DFT results

NH2/NH-terminated amorphous Si3N4 (4.3 NH2/nm², 4.3 NH/nm²), H2O adsorbed on a full inhibitor layer of CF3COOH (bound by CF3COOH + NH2* → C2O2F3* + NH3; 3.4 per nm²), lateral cell area: 1.16 nm² by rev-vdW-DF2//r²SCAN+rVV10 (remark: r2SCAN+rVV10 missed its lab check on layers' densities and losses; one patch of a glass that a learned potential made; the slab has a lower form) -> adsorption energy of the intact molecule, negative when bound -0.57 eV
adsorbed COOH on Ru(0001) with preadsorbed CO at 9.8 per nm², simulation cell of 1.02 nm² in the surface plane by rev-vdW-DF2 -> adsorbate net charge from Bader charge analysis -0.34 e, adsorption-induced work function shift Δφ -0.39 eV, wavenumber of the stiffest harmonic adsorbate mode 3489 1/cm
monoclinic (P21/c) Hf0.5Zr0.5O2, clamped to the polar phase's (111) plane at +1% biaxial strain, in its own lowest orientation, one quasi-random Hf16Zr16O64 cell by DFT (r2SCAN) (remark: not checked against measurements) -> pseudocubic short-axis length 4.944 Å, intermediate pseudocubic lattice parameter 5.102 Å, longest edge of the pseudocubic cell 5.310 Å
4H-SiC in P63mc, Ga on Si's site, on the 2b site with 4 C neighbours at a mean 1.89 Å by hybrid DFT (HSE06) (remark: may be too deep; the host's gap may be too narrow; not checked against measurements) -> (0/-) thermodynamic transition level above the valence band edge 0.33 eV, (0/-) thermodynamic transition level below the conduction band edge 2.81 eV [lab value: SiC (4H, P63mc): defect level above the valence band 0.3 eV (for Ga, acceptor), defect level above the valence band 267 meV (for Ga, acceptor, cubic site, photoluminescence)]
the reaction CH3Cl* → CH3* + Cl* on Ni/Si-terminated NiSi(111) by rev-vdW-DF2 -> C–Cl distance in the transition state, breaking bond 2.39 Å, magnitude of the imaginary vibrational wavenumber at the saddle point, slab kept rigid 260 1/cm, transition-state net Bader charge of the adsorbate -0.46 e, zero-point energy correction to the forward activation energy -0.10 eV
isolated system of one neutral lanthanum atom and one neutral tungsten atom, most stable electronic state found by scalar-relativistic r²SCAN -> highest occupied molecular orbital (HOMO) energy at r = 0.4 Å -3.65 eV, highest occupied molecular orbital (HOMO) energy at r = 0.45 Å -2.76 eV, highest occupied molecular orbital (HOMO) energy at r = 0.5 Å -2.54 eV, highest occupied molecular orbital (HOMO) energy at r = 0.6 Å -1.74 eV, highest occupied molecular orbital (HOMO) energy at r = 0.7 Å -3.88 eV, highest occupied molecular orbital (HOMO) energy at r = 0.8 Å -2.83 eV
Co(CO)4* on Co/Si-terminated CoSi2(110) by rev-vdW-DF2 (remark: this method missed its lab check on binding energies; a pose with a barely broken bond is lower; some starts fell apart, so it may be short-lived) -> harmonic free energy of adsorption at 10 Pa and 200 °C -0.33 eV, harmonic free energy of adsorption at 10 Pa and 300 °C -0.02 eV, harmonic free energy of adsorption at 10 Pa and 400 °C 0.28 eV
a-InGaZnO (In:Ga:Zn = 1:3:6), O atom (bonded to 2 Ga and 1 Zn; 3.57 Å from the defect) at interstitial H (charge -1; as H on metal; nearest metals Ga at 1.6 Å, Zn at 1.9 Å, Zn at 2.6 Å, Ga at 2.7 Å and Ga at 3.1 Å) by DFT (r2SCAN) (remark: not checked against measurements; a learned potential made the glass; usually not the lowest form at this charge; without the cell's charged background, about 0.2 eV higher per unit of positive charge; with the core hole its sign may differ) -> initial-state O 1s core-level binding energy shift relative to the O average in the defect-free film -0.31 eV, initial-state chemical shift of the O 1s XPS binding energy from the same atom's defect-free value 0.05 eV